1. α-Al₂O₃, Ga_Al defect, neutral, 1e20 defects/cm³, averaged over directions: r2SCAN + T-matrix and Boltzmann transport (remark: this method missed its lab check) κ_ph at 300 K for a 20 nm phonon-boundary scattering length 12.0 W m-1 K-1, κ_ph at 300 K for a 100 nm phonon-boundary scattering length 19.3 W m-1 K-1, κ_ph at 300 K for a 1000 nm phonon-boundary scattering length 28.3 W m-1 K-1
2. B3 AlP, Hᵢ defect, charge +1, no free-carrier scattering, 1e20 defects/cm³: r2SCAN + T-matrix and Boltzmann transport (remark: this method missed its lab check on dopants that give free carriers; the defect's scattering is probably a little low; rough, as an atom is too loosely held to be harmonic) κ_ph at 300 K for a 20 nm phonon-boundary scattering length 11.2 W m-1 K-1, κ_ph at 300 K for a 100 nm phonon-boundary scattering length 22.1 W m-1 K-1, κ_ph at 300 K for a 1000 nm phonon-boundary scattering length 31.7 W m-1 K-1
3. monoclinic HfO₂ in No. 14, V_O, fourfold O site, neutral, 1e20 defects/cm³, axes a < b < c: HSE06 (partly with r2SCAN force constants) + T-matrix and Boltzmann transport (remark: the same calculation in r2SCAN missed its lab check; the host's anharmonic force constants fit less well than usual; a lower structure may have been missed; this charge state may not be the stable one) lattice thermal conductivity along the a axis at 300 K 12.7 W m-1 K-1, b-axis lattice thermal conductivity κ_lat at 300 K 13.4 W m-1 K-1, lattice thermal conductivity κ_L along c* at 300 K 10.8 W m-1 K-1
4. zinc-blende GeSi in F-43m, Zr on Si's site, ordered model, neutral, Zr relaxed off the site, 1e20 defects/cm³: PBEsol (partly with r2SCAN force constants) + T-matrix and Boltzmann transport (remark: the same calculation in r2SCAN missed its lab check; from a small supercell, whose images affect the defect strongly; the real, disordered material conducts heat much less well) κ_ph at 300 K for a 20 nm phonon-boundary scattering length 5.87 W m-1 K-1, κ_ph at 300 K for a 100 nm phonon-boundary scattering length 10.2 W m-1 K-1, κ_ph at 300 K for a 1000 nm phonon-boundary scattering length 16.9 W m-1 K-1
5. cubic BAs in F-43m, C on B's site, charge +1, no free-carrier scattering: PBEsol (partly with r2SCAN force constants) + T-matrix and Boltzmann transport (remark: the same calculation in r2SCAN missed its lab check on dopants that give free carriers) lattice thermal conductivity at 300 K for a defect concentration of 1 × 10¹⁷ cm⁻³ 1250 W m-1 K-1, phonon thermal conductivity at 300 K and a defect density of 1 × 10¹⁸ cm⁻³ 1240 W m-1 K-1, κ_ph (T = 300 K, n_def = 1 × 10¹⁹ cm⁻³) 1140 W m-1 K-1, κ_ph (T = 300 K, N_def = 1 × 10²⁰ cm⁻³) 673 W m-1 K-1, lattice part of the thermal conductivity at 300 K with 1 × 10²¹ defects per cm³ 226 W m-1 K-1
6. wurtzite GaN, Fe_Ga defect, neutral, 5 unpaired electrons, 1e20 defects/cm³, averaged over directions: r2SCAN + T-matrix and Boltzmann transport (remark: this method missed its lab check; leaves out scattering by the defect's spin or reorientation) LTC at 300 K with the defect modelled solely by its mass difference ΔM 222 W m-1 K-1, κ_L (300 K, defect IFC perturbation only) 218 W m-1 K-1
7. cubic diamond (C), Pd_C defect, charge +1, 1 unpaired electron, no free-carrier scattering: HSE06 (partly with r2SCAN force constants) + T-matrix and Boltzmann transport (remark: the same calculation in r2SCAN missed its lab check on dopants that give free carriers; leaves out scattering by the defect's spin or reorientation; rough, as it's largely extrapolated to long waves; rough, as its spin state depends on the k-points) lattice part of the thermal conductivity at 300 K with 1 × 10²¹ defects per cm³ 95.5 W m-1 K-1
8. zinc-blende GaAs in F-43m, Ag on Ga's site, charge -2, no free-carrier scattering, 1e20 defects/cm³: r2SCAN + T-matrix and Boltzmann transport (remark: this method missed its lab check on dopants that give free carriers) LTC at 300 K with the defect modelled solely by its mass difference ΔM 37.6 W m-1 K-1
9. diamond cubic Si in Fd-3m, interstitial B, charge +1, no free-carrier scattering: HSE06 (partly with r2SCAN force constants) + T-matrix and Boltzmann transport (remark: the same calculation in r2SCAN missed its lab check on dopants that give free carriers; from a small supercell, whose images affect the defect strongly) lattice thermal conductivity at 300 K for a defect concentration of 1 × 10¹⁷ cm⁻³ 174 W m-1 K-1, phonon thermal conductivity at 300 K and a defect density of 1 × 10¹⁸ cm⁻³ 172 W m-1 K-1, κ_ph (T = 300 K, n_def = 1 × 10¹⁹ cm⁻³) 162 W m-1 K-1, κ_ph (T = 300 K, N_def = 1 × 10²⁰ cm⁻³) 120 W m-1 K-1, lattice part of the thermal conductivity at 300 K with 1 × 10²¹ defects per cm³ 68.8 W m-1 K-1
10. B1 MgO, Alᵢ defect, charge +3, no free-carrier scattering, 1e20 defects/cm³: PBEsol (partly with r2SCAN force constants) + T-matrix and Boltzmann transport (remark: the same calculation in r2SCAN missed its lab check on dopants that give free carriers; the defect's scattering is probably a little low) κ_ph at 300 K for a 20 nm phonon-boundary scattering length 13.4 W m-1 K-1, κ_ph at 300 K for a 100 nm phonon-boundary scattering length 18.8 W m-1 K-1, κ_ph at 300 K for a 1000 nm phonon-boundary scattering length 23.9 W m-1 K-1
11. wurtzite AlN in P63mc, interstitial P, charge -1, no free-carrier scattering, 1e20 defects/cm³, averaged over directions: r2SCAN + T-matrix and Boltzmann transport (remark: this method missed its lab check on dopants that give free carriers; the defect's scattering is probably a little low) κ_L (300 K, massless defect, IFC perturbation only) 95.0 W m-1 K-1
12. 3C-SiC in F-43m, Cu on C's site, charge +3, Cu relaxed off the site, like an interstitial beside a vacancy, no free-carrier scattering, 1e20 defects/cm³: HSE06 (partly with r2SCAN force constants) + T-matrix and Boltzmann transport (remark: the same calculation in r2SCAN missed its lab check on dopants that give free carriers; may not be converged in the phonon mesh; from a small supercell, whose images affect the defect strongly) LTC at 300 K with the defect modelled solely by its mass difference ΔM 265 W m-1 K-1